DFT results

| compound | symmetry | system | method | density of states within about 0.4 eV of the Fermi level [states/eV per atom] |
|---|---|---|---|---|
| Mg₆AgGa | #69 | - | DFT-PBEsol | 0.375 |
| Co₃NiP₄ | #6 | neutral P vacancy (next to 4 Co and 2 Ni), 32 atoms/cell | r2SCAN+rVV10 | 0.447 |
| Sc₈CS₄ | #166 | - | DFT-PBEsol | 0.545 |
| NbRh₂Cu | #123 | neutral Nb-on-Cu antisite defect, 32 atoms/cell | hybrid DFT (HSE06) | 0.289 |
| La₄Ag₃Zn | #123 | - | hybrid DFT (HSE06) | 0.775 |
| AuCuInSn3 | P3m1 | - | DFT (LDA) | 0.380 |
| TaRh | #51 | W replacing Ta (site 1 of 2), 1-in-12 replacement | hybrid DFT (HSE06) | 0.592 |
| Zr₆MnIn₂ | #189 | - | MS-PBEl | 1.093 |